Within transition-state theory on r²SCAN+rVV10, the reaction [C2H5O]* + Ru(chd)(CO)3 → [C2H5O]Ru(chd)(CO)2* + CO (Ru(chd)(CO)3 = tricarbonyl(1,3-cyclohexadiene)ruthenium) at a full inhibitor layer of ethanol (bound by EtOH → C2H5O* + ½ H2; 5.7 per nm²) on Ru(0001) (clean surface) (1.57 nm² periodic slab, gas held at 10 Pa) (remark: not checked against measurements; from a constrained structure, not a true saddle; the top may be a constrained point on the way into the layer; with estimated vibrations) is found to have a log10 of the prefactor of the reaction from the adsorbed state in s⁻¹ at 250 °C of 10.6 and a log10 of the rate constant from the adsorbed state in s⁻¹ at 250 °C of -9.5.
Within transition-state theory on r²SCAN+rVV10, the reaction O-[C4H12NSi]* + Ru(acac)3 → O-Ru(acac)2* + [C4H12NSi]acac (Ru(acac)3 = tris(acetylacetonato)ruthenium) at a full inhibitor layer of bis(dimethylamino)dimethylsilane (bound by SiMe2(NMe2)2 + H* → SiC4H12N* + C2H7N; 2.1 per nm²), less one molecule per cell, on a-SiO2 with a surface OH coverage of 4.1 per nm² (1.45 nm² periodic slab, gas held at 10 Pa) (remark: not checked against measurements; one patch of a glass that a learned potential made; the reference layer relaxed to a lower form; the slab has a lower form; with estimated vibrations) is found to have a log10 of the prefactor of the reaction from the adsorbed state in s⁻¹ at 250 °C of 10.6 and a log10 of the rate constant from the adsorbed state in s⁻¹ at 250 °C of -22.7.
The reaction ethanedithiol → S* + C2H4* + S* + H* + H* (in which further bonds part too; ethanedithiol = 1,2-ethanedithiol) on bare W(110) (1.13 nm² cell, gas at 10 Pa) was studied in transition-state theory on r²SCAN+rVV10 (remark: this method missed its lab check on sticking probabilities; other bonds change too; the saddle covers only part of the step; the saddle may be that of another motion; with estimated vibrations), where its log10 of the prefactor of the reaction from the adsorbed state in s⁻¹ at 250 °C equals 13.4 and its log10 of the rate constant from the adsorbed state in s⁻¹ at 250 °C equals 10.5.
The reaction O-[C3H9Si]* + MoO2Cl2 → O-MoOCl2(O[C3H9Si])* at a full inhibitor layer of (dimethylamino)trimethylsilane (bound by SiMe3(NMe2) + H* → SiC3H9* + C2H7N; 2.0 per nm²), less one molecule per cell, on β-Si3N4(0001) with 6.0 OH/nm² and 6.0 NH/nm² (1.50 nm² periodic slab, gas held at 10 Pa) was studied in transition-state theory on r²SCAN+rVV10 (remark: not checked against measurements; an unconfirmed saddle; the slab has a lower form; with estimated vibrations), where its log10 of the prefactor of the reaction from the adsorbed state in s⁻¹ at 400 °C equals 13.2 and its log10 of the rate constant from the adsorbed state in s⁻¹ at 400 °C equals -5.6.